Computed values

According to a mean-field microkinetic model on r2SCAN+rVV10//rev-vdW-DF2 (worse than guessing on published processes), thermal ALD of Rh on Rh(111) from Rh(EtCp)(cod), then HI, then H2 (doses: 10 Pa for 2 s then 100 Pa for 10 s then 100 Pa for 10 s, with 5 s purges, cod: 1,5-cyclooctadiene) (remark: this model missed its lab check; the model has no sink for the precursor's carbon, so any that stays limits growth; the slab's lower magnetic state isn't used; no growth of Rh, with solid C favoured; that may be false, as this functional puts deposition too far uphill; not yet steady) has a net areal density of Rh atoms added per cycle at 200 °C of 0.0081 atoms/nm².